{"formula": "bare Co(0001) as against amorphous SiO2 with 4.1 × 10¹⁴ OH/cm²", "case": "initial uptake of tricarbonyl(trimethylenemethane)ruthenium with no inhibitor, 10 Pa precursor partial pressure", "xc": "transition-state theory on optB88-vdW//r2SCAN+rVV10 (no better than guessing on published processes)", "remark": "r2SCAN+rVV10 missed its lab check on sticking probabilities; first steps on ideal surfaces, not a film's selectivity; one patch of a glass that a learned potential made; the limits are for a further step that takes 1 s or no time; the reference surface relaxed to a lower form; the slab has a lower form; this approach missed its lab check on selectivity; uptake on Co(0001) may be too high", "minimum log10 ratio of the uptake rate on Co(0001) to that on SiO2 at 250 °C": 4.7, "minimum log10 ratio of the uptake rate on Co(0001) to that on SiO2 at 350 °C": 4.8, "upper limit of log10 of the uptake rate on Co(0001) over that on SiO2 at 250 °C": 6.9, "upper limit of log10 of the uptake rate on Co(0001) over that on SiO2 at 350 °C": 8.7}